crystal  space group  system  functional  result  measured
O4 Ru1 Ti1  Cmmm  (010) slab, t_film = 9.9 Å  HSE06 hybrid DFT  net moment 0.33 μB per atom  -
Cu2 Pd1 Pt1  C2/m  (010) slab, t_film = 4.1 Å  DFT (PBE)  work function 4.76 eV  -
MgZnCd2O4  Pm  -  HSE06@PBE  theoretical band gap 2.03 eV  -
C1 O3 Pb1  -  (010) thin film, approx. thickness 8 Å, S instead of the outermost O  WC  electron affinity 3.41 eV  -
Au1 Ga1  Pnma  (100) slab, t_film = 9.3 Å  DFT (PBE)  work function 4.29 eV  -
Be2Pb2As3P  R3m  -  DFT (PBEsol)  density of states within about 0.4 eV of the Fermi level 0.146 states/eV per atom  -
quartz (SiO2)  P3221  (0001) slab, t_film = 7.3 Å  DFT (PBEsol)  theoretical band gap 3.58 eV  bulk SiO2 (quartz, P3121): band gap 9.0 eV (approximate)
Cu1 O2 Sn1  P4mm  2D sheet, 2 ML  PBE+D3(BJ)  cleavage energy 0.39 J/m²  -
O2 Zr1  P42/nmc  (100) slab, t_film = 9.0 Å  r2SCAN+rVV10  theoretical band gap 3.48 eV  bulk O2 Zr1 (tetragonal, P42/nmc): band gap 5.8 eV
Cr1 Mo1 O5 S1  Pm  -  PET-OMat-S+D3(BJ) (machine-learned potential)  lowest optical phonon at the zone centre (negative if imaginary) 44.32 cm⁻¹  -
Al3 B2 P5  Imm2  (100) slab, t_film = 7.2 Å  HSE06@PBE  theoretical smallest direct gap 1.750 eV  -
As3 Mn4 Sb1  P-6m2  -  DFT (PBE)  theoretical band gap 0.00 eV  -
C2 Ge1 Si1  R3m  (11-20) slab, H-terminated 9.5 Å slab  DFT-LDA  ionization potential 4.95 eV  -
trigonal Mg3As2  -  -  DFT (PBEsol)  lattice constant a 4.261 Å; lattice constant c 6.681 Å  a = 4.26, c = 6.738 Å (hexagonal high-temperature modification)
S1 Se3 W2  P3m1  neutral point defect Va_Se (site 2 of 3), supercell of 24 atoms  PBE+D3(BJ)  theoretical widest gap near the Fermi level 0.578 eV; theoretical gap between filled and empty levels 0.578 eV  -
B2 C1 Lu1 Ni2  I4/mmm  (100) slab, t_film = 7.0 Å  DFT (PBE)  density of states within about 0.2 eV of the Fermi level 0.509 states/eV per atom  -